{"compound": "Ni5 Ru1", "space_group": "No. 59", "system": "(010) facet, 7.5 Å thick film", "method": "PBEsol", "surface energy [J/m²]": 2.54}
{"compound": "C1 Ca2 Ga1 Ni2", "space_group": "No. 71", "method": "MACE-MPA-0 (machine-learned potential)", "formation energy [eV per atom]": -0.35}
{"compound": "Al2 C1", "space_group": "No. 194", "system": "(112̄0) facet, 9.3 Å thick film", "method": "MS-B86bl", "ionization energy [eV]": 4.04}
{"compound": "Al1 In1 P2", "space_group": "No. 8", "system": "V_In⁰ defect (site 3 of 3), 36-atom supercell, elemental reference states", "method": "PET-MAD-S 1.6 (machine-learned potential)", "formation energy [eV]": 2.99}
{"compound": "Nb4 Sb1 Se8", "space_group": "No. 216", "method": "optB88-vdW", "density of states within about 0.4 eV of the Fermi level [states/eV per atom]": 0.660}
{"compound": "Y5RhPd4", "space_group": "P4/mmm", "system": "(101) surface, 13.5 Å film", "method": "r2SCAN+rVV10", "surface energy [J/m²]": 1.68}
{"compound": "Ca1 Ir1 Sr2", "space_group": "No. 62", "method": "HSE06", "density of states within about 0.4 eV of the Fermi level [states/eV per atom]": 0.442}
{"compound": "Ga9 Ni2 Sr1", "space_group": "No. 191", "system": "In_Ga defect (2-fold site), on 1 of 18 sublattice sites", "method": "r2SCAN+SOC", "density of states within about 0.4 eV of the Fermi level [states/eV per atom]": 0.325}
{"compound": "Rb2VF4", "space_group": "I4/mmm", "system": "Ba substituting for Rb, 1 in 8", "method": "DSH", "theoretical widest gap near the Fermi level [eV]": 5.090, "theoretical gap between filled and empty levels [eV]": 0.000}
{"compound": "Sn3Ge5", "space_group": "Fmm2", "system": "Sb substituting for Ge (site 2 of 3), 1 in 20", "method": "LDA", "density of states within about 0.4 eV of the Fermi level [states/eV per atom]": 0.149}
{"compound": "Co4 Rh3", "space_group": "No. 160", "system": "Ru_Co defect (site 3 of 4), 25% Ru substitution", "method": "PBEsol+DMFT", "largest lasting moment of a d shell in the paramagnet [μB]": 0.913, "largest instantaneous moment of a d shell [μB]": 1.690}
{"compound": "La1 N2 O1 Ta1", "space_group": "No. 11", "method": "PBEsol", "electron effective mass [electron masses]": 0.90}
{"compound": "Ag1 Ca1 S4 Ta1", "space_group": "No. 63", "system": "La_Ca defect, on 1 of 4 sublattice sites", "method": "revTPSS", "remark": "doubtful: it includes the strain energy of another functional's geometry", "substitution energy [eV]": 0.55}
{"compound": "Sc2Cu2Sn", "space_group": "Cmmm", "system": "(110) surface, 3.9 Å film", "method": "HSE06", "work function [eV]": 3.40}
{"compound": "SnTeS4", "space_group": "P2/m", "system": "sheet, 4 layers", "method": "rVV10", "electron affinity [eV]": 5.57}
{"compound": "Hf2 N2 Se1", "space_group": "No. 71", "system": "(010) facet, 12.3 Å thick film", "method": "HSE06", "mean distance to the nearest neighbour [Å]": 2.212, "distance between the film's outermost nuclei [Å]": 11.10, "shortest distance between two atoms [Å]": 2.013}